Simulation summary

## Mg3RhAl3Si2 (magnesium rhodium aluminum silicide) (space group P31m, No. 157), Si_Mg^{0} defect, cell size N_atoms = 54
TM results
mean density of states in a window of roughly ±0.4 eV centred on EF: 0.336 states/eV per atom

## Pt8Sb (platinum antimonide) (space group I4/mmm, No. 139), Sb_Pt^{0} defect (next to 11 Pt and 1 Sb), cell size N_atoms = 27
HISS results
mean density of states in a window of roughly ±0.4 eV centred on EF: 0.566 states/eV per atom

## intermetallic CrRh2Sn (space group I4/mmm, No. 139), V_Sn^{0} defect, cell size N_atoms = 32
PBEsol results
remark: doubtful: the average over energy may be far from the value at the Fermi level itself, and can even change the other way
mean density of states in a window of roughly ±0.4 eV centred on EF: 0.777 states/eV per atom

## L10 CoPt (space group P4/mmm), Na substituting for Co, 1 in 16
PBEsol results
mean density of states in a window of roughly ±0.4 eV centred on EF: 1.125 states/eV per atom
electron spin polarization in an energy window around EF: -54.21 %
total spin moment per cell: 33.92 μB
max. atomic spin moment ms: 1.965 μB

## HfRuPtSi2 (hafnium ruthenium platinum silicide) (space group I-4m2, No. 119)
TASK results
mean density of states in a window of roughly ±0.4 eV centred on EF: 0.321 states/eV per atom

## ordered FeGa0.5Al0.5 (space group Fm-3m, No. 225), Al_Ga^{0} defect, cell size N_atoms = 32
SCAN+rVV10 results
remark: doubtful: the cells may be in different spin or electronic states, so their differences needn't come from the stated change
mean density of states in a window of roughly ±0.4 eV centred on EF: 0.549 states/eV per atom
electron spin polarization in an energy window around EF: -41.00 %
total spin moment per cell: 11.21 μB
max. atomic spin moment ms: 1.645 μB

## intermetallic IrAl3 (space group P6_3/mmc, No. 194), Li_Ir defect, 5.56% Li substitution
r2SCAN results
mean density of states in a window of roughly ±0.4 eV centred on EF: 0.201 states/eV per atom

## P3S4Y8 (space group C2/m, No. 12), H_i^{0} defect, cell size N_atoms = 30
LDA results
mean density of states in a window of roughly ±0.4 eV centred on EF: 0.361 states/eV per atom

## AgS2 (silver sulfide) (space group Fmmm, No. 69), Cd_Ag defect, 1-in-10 replacement
LDA results
mean density of states in a window of roughly ±0.4 eV centred on EF: 0.197 states/eV per atom

## intermetallic CaPtCuGa2 (space group I-4m2, No. 119), V_Cu^{0} defect, cell size N_atoms = 25
PBEsol results
mean density of states in a window of roughly ±0.4 eV centred on EF: 0.475 states/eV per atom

## VW2MoSi8 (vanadium tungsten molybdenum silicide) (space group P4/mmm, No. 123), Ge_Si defect (next to 5 Si, 4 V and 1 W), 1-in-32 replacement
PBEsol results
mean density of states in a window of roughly ±0.4 eV centred on EF: 0.233 states/eV per atom

## Ti4AuInC2 (titanium gold indium carbide) (space group P-6m2, No. 187), Pb_In defect, 1-in-4 replacement
rev-vdW-DF2 results
mean density of states in a window of roughly ±0.4 eV centred on EF: 0.611 states/eV per atom